Simulation summary

Formula; Symmetry; System; Functional; Remark; Result
NiPS; #29; -; r2SCAN meta-GGA; -; electronic density of states near the Fermi level (within about 0.4 eV) 0.570 states/eV per atom
(110)-oriented Se4Zr5 surface; #87; t_film = 14.6 Å; r2SCAN meta-GGA; -; WF 3.42 eV
Cd6S4SeTe; #156; neutral Cd monovacancy (site 4 of 6), 36-atom supercell; TM; doubtful: the moment doesn't fit the electron count, so bands are partly filled on this k-mesh; "total magnetization of the cell 0.727 μB; largest single-site spin moment (m_max) 0.107 μB"
Pd5Se8; #119; neutral Pd-on-Se antisite (3-fold site), supercell size: 26 atoms, chemical potential limit: Pd-rich; OFR2; doubtful: it includes the strain energy of another functional's geometry; ΔE_f 0.46 eV
WMoGeSi3; Cmcm; (010) surface, 4.0 Å film; r2SCAN meta-GGA; -; "mean NN distance 2.484 Å; vertical distance between the film's topmost and bottommost nuclei 2.801 Å; shortest interatomic distance 2.395 Å"
SnTe4Zr; #36; 2D form, 1 monolayer; HSE12; -; calculated direct band gap 1.568 eV
SrRuO3; I4/mcm; Hf substituting for Sr, 1 in 8; r2SCAN meta-GGA; -; "electronic density of states near the Fermi level (within about 0.4 eV) 0.349 states/eV per atom; spin polarization near the Fermi level -91.18 %; total magnetization of the cell 14 μB; largest single-site spin moment (m_max) 1.101 μB"
Cl6KNa2Y; #146; neutral Na monovacancy (site 1 of 2), 30-atom supercell; AM05; -; "total magnetization of the cell 0.994 μB; largest single-site spin moment (m_max) 0.225 μB"